Calculated properties

Task: estimate the ωB97M-V//ωB97X-D3(BJ) result for the gas-phase dissociation VO(OiPr)⁻ → V(OiPr)⁻ + O (remark: not checked against measurements).
Answer: dissociation energy at 0 K 6.83 eV

Task: estimate the r²SCAN+SOC + Boltzmann transport with a constant mean free path result for pyrite-type rhodium diselenide (r2SCAN structure) (remark: not checked against measurements).
Answer: transverse orbital magnetoresistance Δρ/ρ at Bλ = 100 T nm (averaged over three axes) 2.7 %, transverse orbital magnetoresistance Δρ/ρ at Bλ = 1000 T nm (averaged over three axes) 47 %, orbital Δρ∥/ρ0 averaged over three axes at Bℓ = 100 T·nm 0.90 % and orbital Δρ∥/ρ0 averaged over three axes at Bℓ = 1000 T·nm 15 %

Q: What does rev-vdW-DF2 give for NH₂N* on Mo(111)?
A: The d(N_ads–Mo_surf), shortest is 2.07 Å, the r(N–N) within the adsorbate is 1.45 Å and the N–H bond distance in the adsorbate is 1.03 Å.

Task: estimate the LAK on r²SCAN geometries result for an O atom (bonded to 3 In and 1 Zn at 2.08 to 2.27 Å) in amorphous InGaZnO4 of low density (4.75 g/cm³) (defect-free, quenched sample 3) (remark: such values missed their lab check; a learned potential made the glass).
Answer: ¹⁷O quadrupole coupling C_Q (eQV_zz/h) 1.73 MHz

Q: What does PBEsol ΔSCF on r²SCAN+rVV10 geometries give for a surface Ru atom (bonded to 9 Ru, and to Hf of the adsorbate; level with the adsorbate-free surface's top heavy atom; one of 2 alike) beside reacted HfCp2Cl2 (split into C10H10ClHf (on Ru) and Cl (on Ru)) on pristine ruthenium (0001) substrate (coverage 0.99 per nm²) (remark: its lab check passed, but had no case like this; other products may be lower)?
A: The EB(Ru 3d5/2) (EF = 0, calibrated to one experimental line) is 279.54 eV and the ΔEB(Ru 3d5/2) relative to the substrate line is -0.46 eV.

Task: estimate the DFT-HSE06 result for an N vacancy close to the Si₃N₄/Al₀.₂₅Ga₀.₇₅N interface for the two polar orientations of Al₀.₂₅Ga₀.₇₅N (5.3 Å into the amorphous Si3N4 from interface 2, the N face, (000-1), of Al0.25Ga0.75N against Si3N4, at a site bonded to 3 Si) (remark: one site in one model; a metastable level; includes a wider rearrangement of the stack; not converged with the cell's size; this method missed its lab check).
Answer: defect transition level (+3/+2) above EV of Al₀.₂₅Ga₀.₇₅N 2.20 eV, conduction band minimum of Al₀.₂₅Ga₀.₇₅N minus the (+3/+2) charge transition level 1.52 eV, ε(+3/+2) − E_VBM, a-Si₃N₄ 1.50 eV and (+3/+2) charge transition level below the CBM of amorphous Si₃N₄ 2.95 eV

Q: What does HSE06 ΔSCF on r²SCAN+rVV10 geometries give for a B atom (bonded to 3 H, and to O of the surface) of intact adsorbed BH3 on Si(100)-(2×1) with one OH and one H coadsorbed on each dimer in a non-alternating arrangement along the row (coverage 0.85 per nm²) (remark: not checked against measurements)?
A: The EB(B 1s) − EB(B 1s of B bonded to 3 H in gas-phase BH₃) is -4.36 eV.

Q: What does rev-vdW-DF2 give for the band of the Si-O stretch of OH bonded to Si (mixed with the motion of the slab's own bonds; one mode per cell) at the reacting site before the step O-SiH3* + H2O → O-SiH2(OH)* + H2 (earlier: SiH3(NiPr2) binds at O-H and loses NiPr2 as HNiPr2) on α-cristobalite SiO2(101) with 4.9 single silanols per nm² (1.6 nm² cell)?
A: The mean bond distance of the stretching bonds is 1.642 Å.

Q: What does ωB97M-V//ωB97X-D3(BJ) give for the gas-phase dissociation PMe2(NCO)⁻ (in loosely held pieces) → PMe(NCO) + CH3⁻ (remark: not checked against measurements; the ion is at best metastable; a dipole-bound anion wouldn't show in this basis)?
A: The dissociation energy at 0 K is 3.01 eV.

Q: What does PBE0-D3(BJ)//ωB97X-D3(BJ) give for the gas-phase dissociative electron attachment e⁻ + GaMe2(OH2) → GaMe2⁻ + H2O (remark: not checked against measurements)?
A: The minimum energy thermochemically required for the reaction at 0 K is -0.60 eV.

Q: What does harmonic transition-state theory on optB88-vdW//rev-vdW-DF2 give for *SiCl₂N(CH₃)₂ decomposition to *N(CH₃)₂ + *SiCl₂ over the Si-terminated (021) facet of ZrSi₂ (lattice constants c < a < b) (remark: the same calculation in rev-vdW-DF2 missed its lab check on barriers)?
A: The log10(k1/s⁻¹), forward step, T = 200 °C is 6.1, the log10(k1/s⁻¹), forward step, T = 300 °C is 7.2, the log10(k1/s⁻¹), forward step, T = 400 °C is 8.0 and the log₁₀(k_−1/s⁻¹), reverse step, per site with θ = 1 for each reacting adsorbate, T = 300 °C is 4.0.

Task: estimate the DFT-PBEsol result for BeIr₅Mg₂B₂ (No. 127) (r2SCAN structure).
Answer: average Fermi velocity 6.28 ×10⁵ m/s

Q: What does DFT (LDA) give for HfO₂ in the polar orthorhombic Pca2_1 phase ((001) film at +3% biaxial strain, single domain, axis 1 the long one and 3 along the polarization as counted from fluorite) (remark: not checked against measurements)?
A: The elastic tensor component C44 is 90 GPa, the elastic tensor component C55 is 75 GPa and the elastic tensor component C66 is 111 GPa.

Q: What does ωB97X-D3(BJ) give for the gas-phase addition of SiH₄ to MoO₂F₂ to form MoO(SiH₃)(OH)F₂?
A: The net charge on the Mo atom in reactant 1 by Hirshfeld partitioning is 1.10 e, the bond distance d(H–Si) (reactant 2, reacting bond) is 1.48 Å and the Mayer bond index for the H-Si bond that reacts in the second reactant is 0.96.

Task: estimate the scalar-relativistic PBE0 result for a pair of neutral Cl and Tl atoms in vacuum (lowest electronic state found, head-on collision, by centre-of-mass energy) (remark: not checked against measurements; lacks spin-orbit coupling, which matters here).
Answer: distance of closest approach at 1 eV 1.829 Å, distance of closest approach at 3 eV 1.759 Å, distance of closest approach at 10 eV 1.605 Å, distance of closest approach at 30 eV 1.389 Å and distance of closest approach at 100 eV 1.105 Å

Task: estimate the DFT-r2SCAN result for the hydrogen-aluminum pair (Hᵢ–Al_Ti) in anatase titanium dioxide (No. 141) (charge 0, C1 symmetry, atom: the defect's H, with 1 O as neighbours).
Answer: d(H···O) to the closest acceptor that O–H points towards 2.08 Å, O···O separation in the O–H···O contact with the nearest acceptor that the bond faces 2.57 Å and donor–hydrogen–acceptor angle for O–H and the nearest acceptor it faces (O) 109 degrees

Task: estimate the rev-vdW-DF2 result for the elementary step CH₂* + O* → CH* + OH* on Ir(211).
Answer: breaking C-H bond distance at the TS 1.36 Å, r(H···O) of the newly forming bond in the transition structure 1.31 Å, magnitude of the imaginary frequency at the transition state in the rigid-slab approximation 1574 1/cm, net atomic Bader charges summed over the adsorbate in the transition state -0.88 e and zero-point energy correction to the forward activation energy -0.15 eV

Q: What does ωB97M-V//ωB97X-D3(BJ) give for O atom elimination from CoOI₂ upon gas-phase electron capture to leave the CoI₂⁻ anion (remark: not checked against measurements; unsure, as CCSD(T) disagrees; a ground state's spin is unsure)?
A: The minimum energy thermochemically required for the reaction at 0 K is -1.30 eV.

Q: What does optB88-vdW//rev-vdW-DF2 give for H₂O* → OH* + H* on Si-terminated CoSi₂(111) with 16.1 Si/nm² preadsorbed (1.12 nm² cell) (remark: the same calculation in rev-vdW-DF2 missed its lab check on clean surfaces' barriers; it binds differently on the clean surface)?
A: The difference in gas-referenced transition-state energy between the covered and clean surfaces (covered − clean) is 0.03 eV.

Task: estimate the HSE06 on r²SCAN+rVV10 geometries result for brookite TiO2 with 2 Al for Ti and 1 O vacancy in 8 formula units (one quasi-random cell, stress-free) (remark: the same calculation in r2SCAN+rVV10 missed its lab check; these methods wrongly put other TiO2 phases below rutile; the brookite cell's phonons weren't tested).
Answer: energy with the rutile phase taken as zero -41.7 meV per formula unit

Task: estimate the transition-state theory on PBE0-D3(BJ) result for the gas-phase reaction Zn(OMe)2 → ZnH(OMe) + HCHO (remark: not checked against measurements).
Answer: log10 k∞ (s⁻¹) at 200 °C -4.3, log10 k∞ (s⁻¹) at 300 °C -1.2 and log10 k∞ (s⁻¹) at 400 °C 0.9

Task: estimate the DFT-HSE06 result for Cl on C's site next to a vacancy of C in 4H-SiC (P63mc) (4H polytype, charge +2, spin 1/2, on the quasi-cubic site of C and the quasi-cubic site of C, about C1 symmetry, nucleus: C with 4 Si at 1.87 to 2.04 Å, 3.41 Å from the atom with the most spin).
Answer: smallest-magnitude principal value of the ¹³C hyperfine tensor 35.9 MHz, intermediate-magnitude principal value of the ¹³C hyperfine tensor 36.1 MHz, ¹³C hyperfine principal value Azz (largest in magnitude) 48.8 MHz and core-polarization contribution to the ¹³C isotropic hyperfine coupling constant -4.02 MHz

Q: What does r²SCAN-D4//ωB97X-D3(BJ) give for the gas-phase dissociative ionization e⁻ + Ta(NEt)H3 → TaH3 + NEt⁺ (rearranged) + 2 e⁻ (remark: not checked against measurements)?
A: The minimum energy thermochemically required for the reaction at 0 K is 13.28 eV.

Task: estimate the r²SCAN+rVV10 result for the reaction N-H* + Hf(NMe2)4 → N-Hf(NMe2)3* + HNMe2 (Hf(NMe2)4 = tetrakis(dimethylamido)hafnium) at a full inhibitor layer of benzotriazole (bound by benzotriazole + NH2* → C6H4N3* + NH3; 3.4 per nm²), less one molecule per cell, on amorphous Si3N4 with 4.3 NH2 and 4.3 NH per nm² (1.16 nm² cell) (remark: one patch of a glass that a learned potential made; the slab has a lower form).
Answer: Bader partial charge on the reacting Hf atom in the transition-state structure 2.42 e

Q: What does r²SCAN+rVV10 with HSE06 band edges give for Ge on Se's site in monoclinic As2Se3 (P21/c) (on the 4e site with 2 As neighbours at a mean 2.43 Å, in the growth that favours it most, with chemical potentials relative to the elements of -0.44 eV for Ge and -0.23 eV for Se) (remark: not checked against measurements)?
A: The energy of formation for net charge +2 with the electron chemical potential at the VBM is 0.85 eV, the energy of formation for net charge +1 with the electron chemical potential at the VBM is 1.54 eV, the energy of formation for net charge 0 with the electron chemical potential at the VBM is 1.86 eV, the energy of formation for net charge -1 with the electron chemical potential at the VBM is 3.00 eV, the energy of formation for net charge -2 with the electron chemical potential at the VBM is 4.40 eV and the formation energy (EF = Eg/2) is 1.86 eV.

Q: What does PBEsol ΔSCF on r²SCAN+rVV10 geometries give for an O atom (in CHO2; bonded to C, and to Rh of the surface) of reacted HCOOH (split into CHO2 (on Rh) and H (on Rh)) on pristine rhodium (111) substrate (coverage 1.01 per nm²) (remark: not checked against measurements; other products may be lower)?
A: The O 1s core-level shift (CLS) from O bound to C in gas-phase HCOOH after conversion to the vacuum scale by adding the adsorbate-free surface's work function is -2.62 eV.

Task: estimate the TASK result for W5Si3 (I4/mcm) (remark: not checked against measurements).
Answer: total Fermi surface area, summed over both spins 19.0 Å⁻², average Fermi velocity 4.62 ×10⁵ m/s and Fermi-level DOS per atom 0.411 states/(eV atom)

Task: estimate the r²SCAN with semicore states result for an O atom (bonded to 1 In, 1 Ga and 1 Zn at 1.80 to 2.07 Å) in In-Ga-Zn oxide (amorphous, 3:1:2 metal atomic ratio) (defect-free, quenched sample 3) (remark: such values missed their lab check; a learned potential made the glass).
Answer: ¹⁷O quadrupole coupling C_Q (eQV_zz/h) 4.94 MHz

Q: What does PBE0-D3(BJ)//ωB97X-D3(BJ) give for gaseous CF2ClCF2Cl (name: 1,2-dichlorotetrafluoroethane) (remark: not checked against measurements)?
A: The adiabatic electron affinity (AEA) with a strongly stretched anion geometry is 0.85 eV and the anion vertical detachment energy (anion greatly stretched) is 3.12 eV.

Task: estimate the CCSD(T)//ωB97X-D3(BJ) result for dissociative ionization of gaseous NiO(OH) by electron impact to give NiO + OH⁺ + 2 e⁻ (remark: not checked against measurements).
Answer: minimum energy thermochemically required for the reaction at 0 K 16.22 eV

Task: estimate the scalar-relativistic Hartree-Fock result for an isolated pair of neutral Zr and Pb atoms (lowest electronic state found, relative to the separate atoms) (remark: not checked against measurements; lacks spin-orbit coupling, which matters here).
Answer: energy relative to the separated atoms at R = 1.1 Å 193.5 eV, energy relative to the separated atoms at R = 1.2 Å 130.6 eV, energy relative to the separated atoms at R = 1.3 Å 89.65 eV, energy relative to the separated atoms at R = 1.4 Å 62.25 eV, energy relative to the separated atoms at R = 1.5 Å 43.30 eV and energy relative to the separated atoms at R = 1.6 Å 30.05 eV

Task: estimate the r²SCAN-D4//ωB97X-D3(BJ) result for the gas-phase dissociative ionization e⁻ + AlH3(NCMe) → AlH2(NCMe) + H⁺ + 2 e⁻ (NCMe: acetonitrile) (remark: not checked against measurements).
Answer: minimum energy thermochemically required for the reaction at 0 K 16.76 eV